{"formula": "KLuTe2 (potassium lutetium telluride)", "sg": "R-3m", "xc": "r2SCAN+rVV10", "bulk modulus K [GPa]": 34}